Calculated properties

MACE-MPA-0 (machine-learned potential) run on Sc3Ir2Co [P-3m1, trigonal] finished: lowest optical phonon at the zone centre (negative if imaginary) = 67.86 cm⁻¹
EAM (force field) run on Pt2PdNi3 [P3m1, trigonal] finished: lowest optical phonon at the zone centre (negative if imaginary) = 46.04 cm⁻¹
PBEsol run on Sc3BiTe2 [I4/mmm, tetragonal] finished: lowest optical phonon at the zone centre (negative if imaginary) = 40.22 cm⁻¹
PET-OMat-S (machine-learned potential) run on ordered CoGe0.2Si0.8 [P4/m, tetragonal] finished: lowest optical phonon at the zone centre (negative if imaginary) = 60.70 cm⁻¹